Simulation summary

interstitial-type O defect near the boundary of non-crystalline ZrO2 on non-crystalline SiO2 (0.6 Å from interface 1 in a-ZrO2, bonded to 2 O for q = +2 and to 2 Si + 1 Zr for q = -2) was studied in HISS (remark: one site in one model; a metastable level in HSE06; includes a wider rearrangement of the stack; the defect moves or rebonds away from this site; not converged with the cell's size; its depth differs with its charge; the same calculation in HSE06 missed its lab check), where its thermodynamic transition level ε(0/-1) relative to the valence band maximum of amorphous ZrO2 equals 2.80 eV.
interstitial-type H defect near the boundary of non-crystalline ZrO2 on non-crystalline Al2O3 (amorphous Al2O3 layer, 1.4 Å away from interface 2, bonded to 1 oxygen when the charge is +1 and to 1 zirconium when it is -1) was studied in r²SCAN (remark: one site in one model; includes a wider rearrangement of the stack; its depth differs with its charge; the same calculation in HSE06 missed its lab check), where its thermodynamic transition level ε(+1/-1) relative to the valence band maximum of amorphous ZrO2 equals 3.30 eV.